First-principles data

tetragonal Mg₂TeSe (P4/nmm, no. 129), periodic 4/4 multilayer by r²SCAN -> mean atomic volume 23 Å3/atom
hexagonal TaGe (P6̄m2, no. 187) by r²SCAN -> mean atomic volume 17 Å3/atom
tetragonal BaZn₂InSn (I4̄m2, no. 119) by r2SCAN+SOC -> density of states N(E) averaged over approximately E_F ± 0.2 eV 0.356 states/eV per atom
monoclinic InSbV₂O₈ (P2, no. 3) by PBEsol -> Voigt–Reuss–Hill shear modulus 12.62 GPa, VRH Young's modulus 27.80 GPa, Poisson's ratio ν_H in the Hill approximation 0.102, isotropic aggregate V_P 2.900 km s⁻¹, polycrystalline transverse sound velocity 1.931 km s⁻¹
monoclinic SrCaHf₃O₈ (Cm, no. 8) by SOGGA (remark: doubtful: it includes the strain energy of another functional's geometry) -> formation energy referenced to the C2/m phases of Ca₂Hf₃O₈ and Sr₂Hf₃O₈ 4.154 meV/atom
NbNiSn (F-43m), at 4.5 GPa by LDA -> wavenumber of the lowest-lying optical phonon at the Brillouin zone centre (negative if imaginary) 209.7 1/cm
tetragonal WRuNi₂ (I4̄m2, no. 119) by PBEsol -> resistivity ρ at 300 K 20 μΩ-cm
orthorhombic BeZnSe₂ (Pmc2₁, no. 26) by HSE06 -> ΔE_f -0.9 eV atom⁻¹
tetragonal MgY₂Ag (P4/mmm, no. 123) by PBEsol -> mean atomic volume 25 Å3/atom
hcp Ar, at 2 GPa by HSE06+D3 -> mean atomic volume 31 Å3/atom
LaPt2AgSi2 (P-3m1) by r2SCAN+SOC -> mean atomic volume 19 Å3/atom
orthorhombic BaAlGaSe₄ (Ama2, no. 40), under uniaxial strain of +3% in the [001] direction, other dimensions fixed by PBEsol -> energy relative to the unstrained structure 6.001 meV/atom, longitudinal stress in uniaxial tension (+) or compression (−) 2.260 GPa
cubic Hf₃InN (Pm3̄m, no. 221) by MS-B86bl -> ΔE_f -0.7 eV atom⁻¹
tetragonal MgZn₄S₅ (I4̄, no. 82) by LDA -> second-order elastic constant C13 74.70 GPa, second-order elastic constant C33 109.6 GPa, second-order elastic constant C44 41.04 GPa, Poisson's ratio ν_H in the Hill approximation 0.348, isotropic aggregate V_P 5.705 km s⁻¹, polycrystalline transverse sound velocity 2.753 km s⁻¹
orthorhombic Cu₂CdGeS₂Te₂ (Fmm2, no. 42) by r²SCAN -> ΔE_f -0.3 eV atom⁻¹
TiSi2-type RuAl₂, under uniaxial strain of -1.5% in the [010] direction by MACE-MPA-0 (machine-learned potential) -> mean atomic volume 14 Å3/atom